DFT results

crystal  symmetry  method  reflectance trough wavelength [nm]  R at the reflectance dip [%]
ZrAgAl2  P4/mmm  r2SCAN meta-GGA  600  42